Calculations on the band of the Si-O stretch of OH bonded to Si (mixed with the motion of the slab's own bonds; the higher in wavenumber of 2 such; one mode per cell) at the reacting site before the step O-H* + SiH2I2 → O-SiH2I* + HI on SiO2 (amorphous, surface OH: 4.1 nm⁻²) (cell area 1.5 nm²) with rev-vdW-DF2 (remark: one small patch, and a learned potential made the glass) yield an average interatomic distance in the bonds that stretch of 1.634 Å.

With r²SCAN on HSE06 geometries, we obtain for a Ga vacancy defect in wurtzite GaN (P6_3mc) (charge -1, spin 1, about Cs symmetry, nucleus: Ga with 4 N at 1.92 to 1.95 Å, 1.93 Å from the atom with the most spin, mean of 2 alike) (remark: the sign means little, as η is near 1) a ⁶⁹Ga quadrupole coupling constant of -9.90 MHz.

Calculations on Si3H8 on the Si/Ti-terminated (0001) surface of Ti5Si3 with r²SCAN+rVV10//rev-vdW-DF2 (remark: the same calculation in rev-vdW-DF2 missed its lab check; run without spin, with rev-vdW-DF2's change with spin added; the program warned about an electronic state) yield an adsorbate binding energy (negative = attractive) of -2.74 eV and a formation energy with SiH4(g) and H2(g) as reference states of -2.56 eV.

With r²SCAN+rVV10//rev-vdW-DF2, we obtain for the reaction cyclo[CH2CH2CH2CHCHCH]* → chd* + H* on Mo(321) (chd: 1,3-cyclohexadiene) (remark: not checked against measurements) a reaction energy with each species adsorbed separately of -0.61 eV.

Calculations on a regular O atom (as a self-trapping site) near the interface of amorphous HfO2 on amorphous In3GaZn2O8 (6.2 Å into the amorphous HfO2 from interface 2, at a site bonded to 2 Hf) with r²SCAN (remark: one site in one model; shallow levels aren't counted) yield a thermodynamically stable charge state for all Fermi levels in the gap of amorphous In3GaZn2O8 of 0.00 e.

Calculations on the gas-phase DEA reaction SiClBrI2 + e⁻ → SiClBrI + I⁻ with PBE0-D3(BJ)//ωB97X-D3(BJ) (remark: not checked against measurements) yield a reaction threshold energy from thermochemistry at 0 K of -0.06 eV.

With PBEsol, we obtain for the band of the bend of CH bonded to two C and Hf (the 6th highest in wavenumber of 6 such; 3 modes per cell) at the reacting site after the step Si-H* + HfCp(NMe2)3 → Si-Hf(C5H5)(NMe2)2* + HNMe2 on Si(100)-(2×1), with one H on each dimer atom (1.2 nm² cell) (remark: the product may have lower forms) an ω_harm (intensity-weighted mean) of 784 1/cm.

Calculations on an O atom (bonded to 2 Ga and 1 Zn; 3.15 Å from the defect) at an O vacancy holding two H (charge +2; as one H on metal and a hydroxyl; the missing O was bonded to 3 Ga; nearest metals Ga at 1.8 Å, Ga at 2.4 Å, Ga at 2.8 Å, Ga at 2.9 Å and Ga at 3.1 Å) in amorphous InGaZnO_x (In/Ga/Zn molar ratio 1/4/1) with r²SCAN (remark: not checked against measurements; a learned potential made the glass; without the cell's charged background, about 0.2 eV higher per unit of positive charge; with the core hole its sign may differ) yield an initial-state O 1s core-level shift (CLS) from the mean O binding energy in the defect-free film of -0.11 eV and an initial-state O 1s core-level binding energy shift relative to the same atom in the defect-free structure of -0.08 eV.

Calculations on gaseous Al(NMe2)2(OH) with PBE0-D3(BJ) yield a permanent dipole moment of 1.32 D, a HOMO energy, E_HOMO of -5.97 eV, a calculated H-L gap of 5.50 eV, a zero point energy of 468.8 kJ/mol, a standard molar entropy at 298 K of 445 J/(mol K) and a harmonic vibrational frequency of the most intense IR band of 2972 1/cm.

Calculations on an In atom (bonded to 6 O; to 5 O without the defect; 2.59 Å from the defect) at interstitial H (charge -1; as a hydroxyl; nearest metals In at 2.6 Å, In at 2.6 Å, Ga at 2.7 Å, Zn at 2.8 Å and In at 3.1 Å) in amorphous InGaZnO_x (In/Ga/Zn molar ratio 3/1/2) with r²SCAN (remark: such values missed their lab check, which had only other elements; a learned potential made the glass; it may ionize in a larger cell; metals trap two of the electrons, and in HSE06 such forms are almost never as stable as charge +1) yield a ¹¹⁵In quadrupolar coupling constant C_Q of 127 MHz and a quadrupolar asymmetry parameter ηQ of 0.57.

With r²SCAN with semicore states, we obtain for an In atom (bonded to 5 O at 2.13 to 2.17 Å) in amorphous InGaZnO_x (In/Ga/Zn molar ratio 4/1/1) (pristine, quenched model 1) (remark: such values missed their lab check, which had only other elements; a learned potential made the glass) a ¹¹⁵In quadrupolar coupling constant C_Q of 243 MHz.

Calculations on the reaction B-C + H2O → B-OH + H-C of one molecule with one B-C bond in a-SiBCN (8 at.% H, Si28B24N54C8H10 supercell) (at one 1.6 Å bond picked as typical, with the attacked B bonded to 2 N and 1 C, and the leaving C to 4 B at angles of 108°, 118° and 119° to the bond, in the product) with r²SCAN+rVV10 (remark: the glass is a bond-switching model) yield a B–C distance (attacked atom to leaving atom) of 2.56 Å, a distance from the molecule-derived O to the attacked B site of 1.38 Å, a d(O_molecule–H_transferred) of 1.98 Å and a r(leaving C···transferred H) of 1.07 Å.

Calculations on gaseous AlCl(SMe) (name: chloro(methanethiolato)aluminium) with ωB97X-D3(BJ) yield a Hirshfeld charge of the aluminum atom of 0.35 e, a Hirshfeld charge of the chlorine atom of -0.22 e, a Hirshfeld charge on the methanethiolato ligand of -0.14 e, a Hirshfeld spin density on Al of 0.79, a Hirshfeld spin density on Cl of 0.09 and a Hirshfeld spin population on the methanethiolato ligand of 0.13.

Calculations on the gas-phase dissociative electron attachment e⁻ + Ga(NEtMe)3 → Ga(NEtMe)2⁻ + NEtMe with r²SCAN-D4//ωB97X-D3(BJ) (remark: not checked against measurements) yield a reaction threshold energy from thermochemistry at 0 K of 1.22 eV.

With r²SCAN, we obtain for a Zn atom (bonded to 5 O; to 4 O without the defect; 3.35 Å from the defect) at interstitial H (charge -1; as H on metal; nearest metals In at 1.9 Å, Ga at 2.0 Å, Zn at 2.6 Å, Ga at 3.1 Å and Zn at 3.4 Å) in amorphous form of InGaZnO4 (remark: not checked against measurements; a learned potential made the glass; usually not the lowest form at this charge; without the cell's charged background, about 0.2 eV higher per unit of positive charge; with the core hole its sign may differ) an initial-state Zn 1s core-level shift (CLS) from the mean Zn binding energy in the defect-free film of -0.14 eV and an initial-state Zn 1s core-level binding energy shift relative to the same atom in the defect-free structure of 0.15 eV.

With r²SCAN-D4//ωB97X-D3(BJ), we obtain for the gas-phase ion-pair formation e⁻ + SiMe(NCO) → SiMe⁺ + NCO⁻ + e⁻ (remark: not checked against measurements) a reaction threshold energy from thermochemistry at 0 K of 8.51 eV.

Calculations on gaseous MoI2 (name: molybdenum diiodide) with ωB97M-V without VV10//ωB97X-D3(BJ) yield a total dipole moment of 2.75 D.

With PBE0-D3(BJ)/SMD//B3LYP-D4 with no outer waters, we obtain for the reaction [Bi(H2O)8]³⁺ + C2H6O7P2²⁻ ⇌ [Bi(C2H6O7P2)(H2O)6]⁺ + 2 H2O in aqueous solution (ligand, in any protonation state: 1-hydroxyethane-1,1-diphosphonate) (remark: the same calculation in ωB97M-V/SMD missed its lab check; the method's mean absolute error on like measurements is 8.8 log units) a log10 of the stability constant at 25 °C of 19.8.

Calculations on HF-induced Si–O bond scission in Si(CH3)2(OH)–OSiH3 (low-k OSG cluster model) in water (extra explicit waters: 3, etchant: 1 M, mechanism: associative) with r²SCAN-D4/SMD//B3LYP-D4 (remark: this method missed its lab check; in ωB97M-V/SMD it lies below a neighboring minimum, so is no barrier from that side) yield a TS2 free energy referenced to the free reactants (H-transfer step, T = 25 °C) of 66.3 kJ/mol and a TS3 free energy vs. free reactants (H transfer with Si-O bond rupture, 25 °C) of 65.7 kJ/mol.

With rev-vdW-DF2//r²SCAN+rVV10, we obtain for a neutral S atom on Si's site in hydrogen-terminated Si(001)-2×1 surface (2.36 nm² surface cell) (remark: r2SCAN+rVV10 missed its lab check) an energy change on moving the atom from the ninth to the third layer, between dimer rows of 0.16 eV, a segregation energy from layer 9 to layer 4 (between dimer rows), negative if favorable of 0.06 eV, a segregation energy from the ninth to the fourth atomic layer (under a dimer row), negative if favourable of 0.04 eV, an E_seg(9→6), negative = favourable of 0.00 eV and a segregation energy from the ninth atomic layer to the top atomic layer, with that site's H gone to the gas as ½ H2 (negative if favourable) of -1.08 eV.

Calculations on an isolated system of one neutral calcium atom and one neutral scandium atom (lowest-lying state found, measured from the free-atom dissociation limit) with scalar-relativistic PBE0 (remark: not checked against measurements) yield an interaction potential at an internuclear distance of 1.8 Å of 4.431 eV, an interaction potential at an internuclear distance of 2 Å of 2.357 eV, an interaction potential at an internuclear distance of 2.2 Å of 1.359 eV, an interaction potential at an internuclear distance of 2.4 Å of 0.840 eV, an interaction potential at an internuclear distance of 2.6 Å of 0.190 eV and an interaction potential at an internuclear distance of 2.8 Å of -0.082 eV.

Calculations on O-vacancy defect in a-In-Ga-Zn-O of metal composition In:Ga:Zn = 1:3:6 (atomic) (mean over 3 sites with 1 In + 1 Ga + 2 Zn around the O site, Fermi level at the conduction band minimum, against ½O2) with HSE06 (remark: a learned potential made the glass; not checked against measurements; some of its traps are shallow in r2SCAN, and may ionise in a larger cell) yield a defect formation energy E^f[X^q] for q = 0 of 3.62 eV.

Calculations on migration of the Ta_Co–Vac_Co pair in hcp Co (P6_3/mmc) (path: the lowest for long-range travel) with RPBE (remark: a rival form or path lies close; this method missed its lab check) yield an activation energy for migration under hydrostatic strain, volume change -1.5% of 1.030 eV, an activation energy for migration under hydrostatic strain, volume change +1.5% of 0.930 eV, an Em at -2% biaxial (001) in-plane strain of 1.033 eV, an Em at +2% biaxial (001) in-plane strain of 0.906 eV, a diffusion barrier for the most favourable orientation under uniaxial [100] loading, strain -1% of 0.950 eV and a diffusion barrier for the most favourable orientation under uniaxial [100] loading, strain +1% of 0.942 eV.

With r²SCAN+rVV10, we obtain for the reaction HfCp(NMe2)3 → C11H22HfN3* + H* (by C-H scission; HfCp(NMe2)3 = (cyclopentadienyl)tris(dimethylamido)hafnium) at a full inhibitor layer of bis(dimethylamino)dimethylsilane (bound by SiMe2(NMe2)2 → SiC6H17N2* + ½ H2; 1.9 per nm²), less one molecule per cell, on clean (0001) surface of ruthenium (1.57 nm² supercell) a QTAIM charge of the reacting C atom at the transition state of -0.29 e and a QTAIM charge of the reacting H atom at the transition state of -0.01 e.